First-principles data

PBEsol on HSE06 geometries predicts that the (Sc_Zr–N_O) defect complex in monoclinic zirconium oxide (charge +1, spin 1/2, on the O site with 3 Zr at a mean 2.09 Å, about C1 symmetry, nucleus: Zr with 6 O at 2.06 to 2.27 Å and 1 N at 2.25 Å, 2.25 Å from the atom with the most spin) has a ⁹¹Zr quadrupole coupling constant C_Q of 20.1 MHz and an integrated spin magnetization in the atom's Voronoi volume of -0.001 electrons.
DD-PBE0 on HSE06 geometries predicts that C on O's site next to W on Hf's site in HfZrO4 (Pc) (polar orthorhombic phase, Hf and Zr in alternate (001) planes, charge -1, spin 1/2, on the O site with 1 Hf and 2 Zr at a mean 2.11 Å, about C1 symmetry, nucleus: Zr with 6 O at 2.05 to 2.25 Å and 1 C at 2.22 Å, 3.17 Å from the atom with the most spin) (remark: not checked against measurements) has a ⁹¹Zr quadrupole coupling constant C_Q of 31.9 MHz.